[PBEsol] Na2HgO2 [I4/mmm, #139]: lowest Γ-point phonon frequency excluding acoustic modes (imaginary reported as negative) = 103.9 cm^-1, mean phonon thermal conductivity κph at a temperature of 300 K = 4.998 W m⁻¹ K⁻¹, lattice thermal conductivity κ⊥ (normal to c) at room temperature = 4.359 W m⁻¹ K⁻¹, lattice thermal conductivity in the c direction at room temperature = 6.275 W m⁻¹ K⁻¹, κl,avg (300 K, no isotope scattering) = 5.027 W m⁻¹ K⁻¹
[rigid-ion Morse (force field)] MgZnO2 [P-6m2, #187], uniaxially strained by +1% along [1-100]: lowest Γ-point phonon frequency excluding acoustic modes (imaginary reported as negative) = 218.5 cm^-1
[PBEsol] LiGaO2 [I41/amd, #141]: lowest Γ-point phonon frequency excluding acoustic modes (imaginary reported as negative) = 170.2 cm^-1
[r²SCAN] Ir2RhPt [I4/mmm, #139]: lowest Γ-point phonon frequency excluding acoustic modes (imaginary reported as negative) = 130.0 cm^-1
[PET-OMAD-S (machine-learned potential)] NbW3 [Pm-3m]: lowest Γ-point phonon frequency excluding acoustic modes (imaginary reported as negative) = 80.67 cm^-1
[PBEsol] HfTiCN [P3m1, #156]: lowest Γ-point phonon frequency excluding acoustic modes (imaginary reported as negative) = 197.1 cm^-1, phonon-induced electrical resistivity parallel to the basal plane at room temperature = 43.85 micro-ohm cm, ρph(300 K) along c = 22.38 micro-ohm cm, electron-phonon interaction constant lambda = 0.655, mean free path of electrons at room temperature = 4.412 nm
[PET-OMAD-S (machine-learned potential)] ScInN2 [R-3m, #166]: lowest Γ-point phonon frequency excluding acoustic modes (imaginary reported as negative) = 145.9 cm^-1, mean phonon thermal conductivity κph at a temperature of 300 K = 10.85 W m⁻¹ K⁻¹, lattice thermal conductivity κ⊥ (normal to c) at room temperature = 11.87 W m⁻¹ K⁻¹, lattice thermal conductivity in the c direction at room temperature = 8.819 W m⁻¹ K⁻¹, κl,avg (300 K, no isotope scattering) = 10.86 W m⁻¹ K⁻¹
[PBEsol] MgSb2 [I4/mcm, #140]: lowest Γ-point phonon frequency excluding acoustic modes (imaginary reported as negative) = -41.36 cm^-1
[PBEsol] L12 Ni3Si: lowest Γ-point phonon frequency excluding acoustic modes (imaginary reported as negative) = 208.7 cm^-1
[PBEsol] CaCd2P2 [P-3m1], -1.2% biaxial strain in the (0001) plane: lowest Γ-point phonon frequency excluding acoustic modes (imaginary reported as negative) = 79.44 cm^-1, mean phonon thermal conductivity κph at a temperature of 300 K = 3.671 W m⁻¹ K⁻¹, lattice thermal conductivity κ⊥ (normal to c) at room temperature = 3.917 W m⁻¹ K⁻¹, lattice thermal conductivity in the c direction at room temperature = 3.178 W m⁻¹ K⁻¹, κl,avg (300 K, no isotope scattering) = 3.720 W m⁻¹ K⁻¹
[PBEsol] cubic Li2S, pressurized to 6 GPa: lowest Γ-point phonon frequency excluding acoustic modes (imaginary reported as negative) = 406.4 cm^-1, mean phonon thermal conductivity κph at a temperature of 300 K = 27.20 W m⁻¹ K⁻¹, κl,avg (300 K, no isotope scattering) = 28.67 W m⁻¹ K⁻¹
[PBEsol] B2AsSb [P-4m2], at 8 GPa: lowest Γ-point phonon frequency excluding acoustic modes (imaginary reported as negative) = 151.3 cm^-1, mean phonon thermal conductivity κph at a temperature of 300 K = 329.7 W m⁻¹ K⁻¹, lattice thermal conductivity κ⊥ (normal to c) at room temperature = 377.2 W m⁻¹ K⁻¹, lattice thermal conductivity in the c direction at room temperature = 234.6 W m⁻¹ K⁻¹, κl,avg (300 K, no isotope scattering) = 410.5 W m⁻¹ K⁻¹